DFT results

With RPBE ΔSCF on r2SCAN+rVV10 geometries, we obtain for a surface Ta atom (bonded to 10 Ta, and to 2 Si of the adsorbate; level with the adsorbate-free surface's top heavy atom) beside the adsorbed product of the step Si2H6 → SiH3* + SiH3* on clean Ta(110) surface (θ = 0.81 nm⁻²) (remark: its lab check passed, but had no case like this; the product may have lower forms) a Ta 4f7/2 core-level binding energy relative to EF (calibrated against one experimental peak) of 21.62 eV and a ΔBE(Ta 4f7/2) vs. the substrate peak of 0.06 eV.